Simulation summary

We ran optB88-vdW on Ba2ZrTiO6 (barium zirconium titanium oxide) (No. 225) (+0.75% uniaxial strain along [111]) and found that its energy difference ΔE with respect to the unstrained lattice is 0.632 meV atom⁻¹ and its tension-positive uniaxial stress is 1.921 GPa.
When DyCoSi (dysprosium cobalt silicide) (No. 129) is calculated with PET-OMat-S (machine-learned potential), the K0 is 90 GPa.
We ran DFT-PBEsol on ZnCdSSe (Cm) (+1% biaxial strain in the (001) plane, other dimensions held) and found that its lowest optical-branch frequency at the BZ center (negative for an imaginary mode) is 42.56 cm-1.
We ran r2SCAN+rVV10 on Sc2NbZn intermetallic (No. 123) and found that its electronic DOS in a window of about ±0.2 eV centered on the Fermi energy is 0.819 states/eV per atom and its Fermi-surface average of vF is 3.125 10⁵ m/s.